Calculated properties

MgCuO2 [#38] was studied in PBEsol, where its N(E) within ~0.4 eV of EF equals 0.376 states/eV per atom.
As incorporated on the S sublattice (next to 3 Mo) in TiMoS2Se2 [#156] (with 12.5% arsenic) was studied in GFN1-xTB (tight binding) (remark: doubtful: it relaxed to a cell whose proportions differ from the given one's by over 8%), where its N(E) within ~0.4 eV of EF equals 0.712 states/eV per atom.
Zn incorporated on the Li sublattice in LiFeAs [#129] (with 25% zinc) was studied in PBEsol, where its N(E) within ~0.4 eV of EF equals 0.604 states/eV per atom, its total magnetization of the cell equals 0.001 μB and its max. atomic spin moment ms equals 0.000 μB.
Within LDA, rock-salt TaC [Fm-3m] (remark: doubtful) is found to have a N(E) within ~0.4 eV of EF of 0.298 states/eV per atom.
A neutral Ni vacancy (site 1 of 2) in Ni2Si [Pnma] (24-atom cell) was studied in r2SCAN, where its N(E) within ~0.4 eV of EF equals 0.397 states/eV per atom.
Within PBEsol, neutral Sb on the Al site in InAlAsSb [#156] (36-atom supercell) is found to have a N(E) within ~0.4 eV of EF of 0.076 states/eV per atom.
Pt substituting for Ni in CoNiGeSi3 [R3m] (1 in 4) was studied in r2SCAN, where its N(E) within ~0.4 eV of EF equals 0.216 states/eV per atom.
Within r2SCAN, ZrNbN2 [P-6m2] is found to have a N(E) within ~0.4 eV of EF of 0.370 states/eV per atom.
V2AlC MAX phase was studied in PBE, where its N(E) within ~0.4 eV of EF equals 0.555 states/eV per atom.
Ti2Ta2NbVC6 [Amm2] was studied in r2SCAN, where its N(E) within ~0.4 eV of EF equals 0.376 states/eV per atom and its E_mix (ref. TiTaNbC3 and TiTaVC3, both I4mm) equals 6.035 meV/atom.
Within r2SCAN, Pb incorporated on the Hf sublattice in HfZr2N3 [#139] (on 1 of 5 sublattice sites) is found to have a N(E) within ~0.4 eV of EF of 0.303 states/eV per atom.
AlB2-type LuB2 was studied in PBEsol, where its N(E) within ~0.4 eV of EF equals 0.283 states/eV per atom, its direction-averaged Drude plasma frequency equals 5.914 eV, its free-carrier plasma energy in the ab plane equals 6.024 eV, its Drude ħω_p (c-axis component) equals 5.687 eV, its ρ × λ (directional average) equals 10.02 10⁻¹⁶ Ω m² and its ab-plane ρ × λ equals 9.413 10⁻¹⁶ Ω m².
A neutral In monovacancy in InP3 [#166] (32-atom supercell) was studied in PBE, where its N(E) within ~0.4 eV of EF equals 0.301 states/eV per atom.
NbVN2 [#174] was studied in LAK, where its N(E) within ~0.4 eV of EF equals 0.207 states/eV per atom.
Within PBE, MgHf2N3I [P4/mmm] (remark: doubtful) is found to have a N(E) within ~0.4 eV of EF of 0.219 states/eV per atom.
Within r2SCAN, P incorporated on the Si sublattice (site 4 of 6) in Sn2Si3 [#160] (with 16.7% phosphorus) is found to have a N(E) within ~0.4 eV of EF of 0.287 states/eV per atom.
Within r2SCAN, a neutral Ag monovacancy (next to 8 Ag and 4 Al) in AlAg [#123] (24-atom supercell) (remark: doubtful) is found to have a N(E) within ~0.4 eV of EF of 0.305 states/eV per atom.
Within PBEsol, WCrAl10 [#149] is found to have a N(E) within ~0.4 eV of EF of 0.250 states/eV per atom.
Within PBE, TiMo6 [#2] is found to have a N(E) within ~0.4 eV of EF of 0.634 states/eV per atom.
Within vdW-DF-cx, Ti7C3N4 [#160] is found to have a N(E) within ~0.4 eV of EF of 0.325 states/eV per atom.
Li2AuAlAs2 [#160] was studied in PBEsol, where its N(E) within ~0.4 eV of EF equals 0.131 states/eV per atom.
Within PBE, a sheet of SnSiS2TeSe is found to have a N(E) within ~0.4 eV of EF of 0.199 states/eV per atom.
Neutral Ir on the Mo site in Ti2MoIrSi4 [#6] (32-atom supercell) was studied in PBE (remark: doubtful: the average over energy may be far from the value at the Fermi level itself, and can even change the other way), where its N(E) within ~0.4 eV of EF equals 0.569 states/eV per atom.
Sb incorporated on the Si sublattice (site 4 of 4) in MoSi4C5 [#156] (on 1 of 16 sublattice sites) was studied in r2SCAN, where its N(E) within ~0.4 eV of EF equals 0.213 states/eV per atom.
Within PBE, neutral O at an interstitial site in Ge3Si2C3 [#156] (32-atom supercell) is found to have a N(E) within ~0.4 eV of EF of 0.116 states/eV per atom.
A neutral Ta monovacancy (site 1 of 2) in Ta2NbWC4 [#156] (32-atom supercell) was studied in PBEsol, where its N(E) within ~0.4 eV of EF equals 0.255 states/eV per atom.
A neutral Si vacancy (site 1 of 4) in Si3C2Ge [Pmm2] (24-atom cell) was studied in LDA, where its N(E) within ~0.4 eV of EF equals 0.141 states/eV per atom.
A neutral H interstitial in rock-salt VC [Fm-3m] (32-atom cell) was studied in RPBE+U, where its N(E) within ~0.4 eV of EF equals 0.496 states/eV per atom.
F incorporated on the O sublattice in rutile RuO2 (with 25% fluorine) was studied in PBE, where its N(E) within ~0.4 eV of EF equals 0.513 states/eV per atom.
In incorporated on the Cd sublattice (next to 6 Se) in Cd4Se3S [#221] (with 12.5% indium) was studied in PBEsol (remark: doubtful), where its N(E) within ~0.4 eV of EF equals 0.092 states/eV per atom.
A neutral Mo-on-Ta antisite in TiTaMo4 [Amm2] (36-atom cell) was studied in PBE, where its N(E) within ~0.4 eV of EF equals 0.699 states/eV per atom.
Within r2SCAN, Pt2Pd2GeSi [#8] is found to have a N(E) within ~0.4 eV of EF of 0.283 states/eV per atom.